non-crystalline Ta₂O₅ with 4.7 OH groups per square nanometre and Ru(EtCp) grafted onto O by reaction of 1,1′-diethylruthenocene with a surface O-H group (EtCpH eliminated), reaction Ru(EtCp)* + H2 → RuH* + EtCpH, cell footprint 1.27 nm² | r²SCAN+rVV10 (remark: a structure isn't fully relaxed; one patch of a glass that a learned potential made; other bonds change too; the slab has a lower form) | newly formed Ru-H bond length in the product 1.55 Å
hydroxylated monoclinic ZrO2(-111), with 4.5 bridging OH per nm², carrying the product of O-H* + Ru(EtCp)2 → O-Ru(EtCp)* + EtCpH, reaction Ru(EtCp)* + H2 → RuH* + EtCpH, cell footprint 1.33 nm² | r²SCAN+rVV10 (remark: the precursor's own reaction is doubtful) | newly formed Ru-H bond length in the product 1.55 Å